{"formula": "inverse Heusler Mn2FeGa(110) surface", "sg": "F-43m", "case": "6.0 Å thick layer", "xc": "DFT (PBEsol)", "remark": "doubtful", "work function [eV]": 4.8}